DFT results

MACE-MPA-0+D3(BJ) (machine-learned potential) gives Ge1 Hf1 N2 O1 (Cm) a bulk modulus of 84 GPa.